Computed values

PBE run on GeS2, sheet finished: electron affinity = 4.33 eV
HSE06 run on Al₂O₃ (alumina) (space group #148), ε_biax = -4.5% in the (0001) plane, all other strains zero finished: calculated band gap = 8.59 eV [measured: unstrained Al2O3 (phase not stated): band gap = 8.8 eV]
PET-MAD-S 1.6 (machine-learned potential) run on InGaAl₄N₆ (space group #8) finished: elastic Debye temperature = 718.7 K
PBEsol run on NiAg (space group #187) finished: mean Fermi velocity = 3.040 10⁵ m/s, largest spin moment on one atom = 0.286 μB
PBE run on ordered Ta₀.₅Nb₀.₅Co₂ (space group #164), under biaxial strain of +1% in the (0001) plane finished: calculated band gap = 0.00 eV
PBE run on Pd₃Ga₂Sn₂ (space group #8) finished: formation energy = -0.44 eV per atom
HSE03 run on SrPbTi₂O₆ (space group #123), under biaxial strain of +2% in the (001) plane finished: calculated band gap = 3.01 eV [measured: Pb0.5Sr0.5TiO3 (alloy): optical gap = 3.55 eV (film)]
RPBE run on TiS (space group P63/mmc) finished: calculated band gap = 0.00 eV
r²SCAN run on Fe2Pd (space group I4/mmm), on the lattice of Fe2Ni finished: density of states within about 0.2 eV of the Fermi level = 1.202 states/eV per atom, mean Fermi velocity = 3.350 10⁵ m/s
r²SCAN run on SnPt₂Te₆, two-dimensional structure finished: ionization potential = 4.92 eV
PBE+D3(BJ) run on GaAsS2Se2 (space group P2/m) finished: formation energy = -0.19 eV per atom
r²SCAN run on HfGeO₄ (hafnium germanate) (space group #12) (remark: doubtful: two programs disagree under PBEsol) finished: lattice constant a = 11.99 Å
r²SCAN run on Cu12Sn3Sb (space group Pmm2) finished: volume = 14.2 Å³ per atom
PBE run on KBiO₂ (space group #166) finished: mean electron effective mass = 0.35 electron masses
PBEsol run on CuAl3 (space group P4/mmm) finished: lowest optical phonon at the zone centre (negative if imaginary) = 97.66 cm⁻¹
r²SCAN run on Lu5Sn3 (space group P63/mcm) finished: calculated band gap = 0.00 eV